TASK run on missing O atom with N added, near the boundary of amorphous HfO2 on amorphous In3GaZn2O8, 2.9 Å into the a-In3GaZn2O8 from interface 1 (remark: one site in one model; shallow levels aren't counted; includes a wider rearrangement of the stack) finished: thermodynamically stable charge state with E_F at the valence band maximum of amorphous In3GaZn2O8 = 3 e, charge state of lowest formation energy at the conduction band minimum of amorphous In3GaZn2O8 = -1 e
TASK run on an O vacancy near the interface of amorphous Al2O3 on amorphous In3GaZn2O8, 2.8 Å into the amorphous In3GaZn2O8 from interface 2, at a site bonded to 1 Ga + 1 In + 1 Zn (remark: one site in one model; shallow levels aren't counted; includes a wider rearrangement of the stack; a lower structure may be missing) finished: thermodynamically stable charge state with E_F at the valence band maximum of amorphous In3GaZn2O8 = 2 e, charge state of lowest formation energy at the conduction band minimum of amorphous In3GaZn2O8 = 0.00 e